Simulation summary

Task: estimate the r²SCAN+rVV10 result for ordered MoSe0.5S1.5 in P3m1.
Answer: lattice thermal conductivity along the a axis at 300 K from the Boltzmann transport equation with r2SCAN 81.78 W/m-K, b-axis lattice thermal conductivity at 300 K from the Boltzmann transport equation with r2SCAN 81.78 W/m-K, r2SCAN BTE lattice thermal conductivity along c at 300 K 1.78 W/m-K, thermal-conductivity-weighted median phonon mean free path at 300 K from r2SCAN BTE calculations 148.9 nm, average lattice thermal conductivity κL at 300 K without isotope scattering (Boltzmann transport equation, r2SCAN) 64.04 W/m-K and four-phonon (4ph) share of scattering among the phonons responsible for heat transport at 300 K from the Peierls–Boltzmann equation in r2SCAN 2.0 %

Task: estimate the r²SCAN result for Pd3Te2 in Cmcm.
Answer: ⟨ε2^inter⟩ (λ = 800–2500 nm) 38.3, mean absorption cross section per unit volume of a small sphere in water at wavelengths from 700 to 1350 nm 4.2 μm² per μm³ and mean absorption cross section per unit volume of a small sphere in water at wavelengths from 400 to 700 nm 25.5 μm² per μm³